Calculated properties

CrHf$_4$N$_5$ (chromium hafnium nitride) (space group R-3m, No. 166), neutral N vacancy defect (Vac$_{\mathrm{N}}$), nitrogen chemical potential at its upper limit by r2SCAN meta-GGA → E$_{form}$ 2.7 eV